Calculated properties

Formula; Symmetry; Theory; E_form [eV atom⁻¹]
Ba2NF; R-3m; r2SCAN+rVV10; -2.0